Simulation summary

Calculations on Fe3 Ir3 Ni1 (Cmcm, orthorhombic) with DFT (PBEsol) yield a N(E) within ~0.4 eV of E_F of 1.141 states/eV per atom and a largest on-site spin moment of 2.276 Bohr magnetons.

With DFT (PBEsol), we obtain for Fe5Ni6Ge (Immm) a N(E) within ~0.4 eV of E_F of 0.811 states/eV per atom, a near-E_F spin polarization of -36.02 % and a largest on-site spin moment of 2.610 Bohr magnetons.

With LAK, we obtain for TaSTe (F-43m) a N(E) within ~0.4 eV of E_F of 0.716 states/eV per atom.

Calculations on C1 Hf2 N1 (P4/nmm, tetragonal) with hybrid DFT (HSE06) yield a N(E) within ~0.4 eV of E_F of 0.152 states/eV per atom.

With DFT (r2SCAN), we obtain for Au9 Cu1 Li2 (Cmmm, orthorhombic) a N(E) within ~0.4 eV of E_F of 0.258 states/eV per atom.

With OFR2, we obtain for Al2 Ge1 P4 Sn1 (Fmm2, orthorhombic) a N(E) within ~0.4 eV of E_F of 0.186 states/eV per atom.

With DFT (PBEsol), we obtain for Ag1 Mn1 Se4 Ti1 (C2/m, monoclinic) (with the lattice vectors of AgMnTiS₄) a N(E) within ~0.4 eV of E_F of 0.570 states/eV per atom and a largest on-site spin moment of 2.381 Bohr magnetons.

With v2-sregTM, we obtain for TiNbMo2N4 (P-3m1) (on the lattice of HfNbMo2N4) (remark: doubtful: the average over energy may be far from the value at the Fermi level itself, and can even change the other way) a N(E) within ~0.4 eV of E_F of 0.576 states/eV per atom.

With rev-vdW-DF2, we obtain for Hf2 Sn2 Te10 Zr1 (P3̄m1, trigonal) a N(E) within ~0.4 eV of E_F of 0.424 states/eV per atom.

Calculations on Mo1 Se1 Ta1 Te3 (P3m1, trigonal) with hybrid DFT (HSE06) yield a N(E) within ~0.4 eV of E_F of 0.182 states/eV per atom, a near-E_F spin polarization of -24.96 % and a largest on-site spin moment of 0.555 Bohr magnetons.

With r2SCAN+D3(BJ), we obtain for S1 Se7 Sn3 Ta1 (P3m1, trigonal) (ε_biax = -0.5% in the (0001) plane) a N(E) within ~0.4 eV of E_F of 0.203 states/eV per atom, an E_strain of 0.541 meV per atom and an average in-plane normal stress (+ tensile, − compressive) of -0.748 GPa.

Calculations on Cr1 S4 V2 (P1̄, triclinic) with DFT (LDA) yield a N(E) within ~0.4 eV of E_F of 0.617 states/eV per atom and a largest on-site spin moment of 2.187 Bohr magnetons.

With DFT (r2SCAN), we obtain for CoPt6Cu5 (Immm) a N(E) within ~0.4 eV of E_F of 0.770 states/eV per atom, a near-E_F spin polarization of -13.22 % and a largest on-site spin moment of 2.246 Bohr magnetons.

Calculations on FeRh2Se4 (P-1) with DFT (PBEsol) yield a N(E) within ~0.4 eV of E_F of 0.631 states/eV per atom and a largest on-site spin moment of 1.460 Bohr magnetons.

Calculations on Sn1 Ti2 V1 (P4₂/mmc, tetragonal) with hybrid DFT (HSE06) yield a N(E) within ~0.4 eV of E_F of 0.549 states/eV per atom and a largest on-site spin moment of 2.320 Bohr magnetons.

With hybrid DFT (HSE06), we obtain for Mo2Ti2S3Te5 (P3m1) a N(E) within ~0.4 eV of E_F of 0.202 states/eV per atom.